- wurtzite GaN (P63mc), Li on Ga's site next to interstitial Li, charge +1, spin 1, about Cs symmetry, nucleus: Ga with 4 N at 1.92 to 1.94 Å, 1.94 Å from the atom with the most spin, mean of 2 alike: r2SCAN on HSE06 geometries (remark: the isotropic part lacks core polarization; in a test radical the isotropic part was over 25% off the all-electron value) isotropic hf interaction constant a of ⁶⁹Ga -51.4 MHz, dipolar hyperfine coupling T(⁶⁹Ga) (A∥ = A_iso + 2T) 1.06 MHz